Simulation summary

Calculations on a surface Ta atom (bonded to 5 N, and to Sn of the adsorbate; 0.7 Å below the adsorbate-free surface's top heavy atom) beside reacted Sn(NMe2)4 (split into C6H18N3Sn (on Ta) and C2H6N (on Ta)) on clean cubic TaN(100) in a distorted geometry (coverage 0.65 × 10¹⁴ cm⁻²) with r2SCAN on r2SCAN+rVV10 geometries (remark: the thin slab distorts; the surface is metastable, as it has a lower form; other products may be lower) yield a Bader charge of Ta (ground state) of 1.74 e and a Bader charge of Ta (with the core hole, counting its charge) of 1.23 e.

With r2SCAN on r2SCAN+rVV10 geometries, we obtain for a surface Ta atom (bonded to 10 Ta, and to O and C of the adsorbate; 0.1 Å above the adsorbate-free surface's top heavy atom; one of 5 alike) beside the adsorbed product of the step W(CO)5* → W(CO)4* + CO* (earlier: W(CO)6 dissociates at its bond to CO) on uncovered (110) face of tantalum (coverage 0.81 × 10¹⁴ cm⁻²) (remark: the product may have lower forms) a Bader charge of Ta (ground state) of 0.33 e, a Bader charge of Ta (with the core hole, counting its charge) of -0.41 e and a range of the initial-state Ta 4f7/2 shifts over the like atoms (highest less lowest) of 0.25 eV.